DFT results

Ca2Au3Zn4Ga in P-4m2; r²SCAN; reflectance (450 nm) 71 %; reflectance (550 nm) 75 %; reflectance (633 nm) 77 %; reflectance (650 nm) 77 %
Ra₂CuPoO₆ in #139; r²SCAN; theoretical least direct gap 0.23 eV; theoretical band gap with spin-orbit coupling 0.15 eV
Zn₂MnPN₄ in #121; r²SCAN; electron density of states mass 0.84 m_e; effective density of conduction states at 300 K 1.9e+19 per cm³; distance to the next conduction band of its spin 1.83 eV; hole mass 0.60 m_e; hole density of states mass 0.86 m_e; effective density of valence states at 300 K 2e+19 per cm³
La₆Se₅ in #12; r2SCAN+rVV10; permittivity at 633 nm (ε1) -2.3; permittivity at 633 nm (ε2) 4.8
SrCd₃Ti₄O₁₂ in #204; r²SCAN; electrons per atom (filled shells, Cd 4d) 9.9; band centre from the valence band top (filled shells, Cd 4d) -6.57 eV; electrons per atom (filled shells, Ti 3d) 2.0; band centre from the valence band top (filled shells, Ti 3d) -3.23 eV; electrons per atom (filled shells, O 2p) 5.0; band centre from the valence band top (filled shells, O 2p) -2.26 eV
ordered Ba₀.₅Ca₀.₅InSn in #164; r²SCAN; plasma frequency 3.28 eV; rms Fermi velocity 6.05 ×10⁵ m/s; resistivity times mean free path 28.7 ×10⁻¹⁶ Ω m²; lowest plasma frequency 3.14 eV; highest plasma frequency 3.55 eV; resistivity times mean free path along best axis 25.7 ×10⁻¹⁶ Ω m²
tantalum digermanide in #139; r²SCAN; wavelength (dip in reflectance) 580 nm; reflectance (dip in reflectance) 52 %
InTi₄S₈ in #166; r²SCAN; resistivity times mean free path along worst axis 142 ×10⁻¹⁶ Ω m²
LiTlCa₂Cl₆ in #146; r2SCAN+rVV10 shifted to the HSE06 gap; refractive index at long wavelengths 1.76; electronic permittivity 3.11; refractive index at 589 nm 1.80; birefringence at long wavelengths 0.020; birefringence at 589 nm 0.022; Abbe number 34
K₂CeBiSe₄ in #10; HSE; theoretical band gap 2.47 eV
Sc5Mg2Pd2Ga in P4/mbm; r²SCAN; interband ε2 (0.5 eV) 76; interband ε2 (0.75 eV) 48; interband ε2 (1 eV) 33; interband ε2 (1.25 eV) 21; interband ε2 (1.5 eV) 18; interband ε2 (2 eV) 16
Y₃PdPt₂In₂Sn in #38; r²SCAN; volume 21.6 Å³/atom
Y₃NiPt₂Zn₃ in #189; r²SCAN; states at the Fermi level per eV per atom of its element (Y 4d) 1.07; states at the Fermi level per eV per atom of its element (Ni 3d) 0.59; states at the Fermi level per eV per atom of its element (Pt 5d) 0.17; states at the Fermi level per eV per atom of its element (Zn 3d) 0.009
YCuIn₂ in #139; r²SCAN; shear modulus 43.9 GPa; Young's modulus 109 GPa; Poisson ratio 0.25; density 7.42 g/cm³; hydrostatic bulk modulus 71.3 GPa; universal anisotropy index 0.18
ordered Ba₀.₇₅Sr₀.₂₅MoO₄ in #1; r²SCAN; mean Bader charge (Ba) 1.69 e; mean Bader charge (Sr) 1.71 e; mean Bader charge (Mo) 2.73 e; mean Bader charge (O) -1.10 e
Cd₃Tl₂Sb₃ in #12; r2SCAN+rVV10 shifted to the HSE06 gap; refractive index at 589 nm (along b) 4.95; refractive index at 589 nm (along c) 4.80; refractive index at 589 nm (perpendicular to the bc plane) 5.37